DFT results

formula & symmetry & method & result \\
\hline
Na3Fe5O9 (sodium iron oxide) & P1 & r²SCAN+U & net spin moment 0.00 Bohr magnetons per atom \\
CsBaPdS7 & Cm & r²SCAN+rVV10 & cell volume per atom 26.8 Å³ per atom \\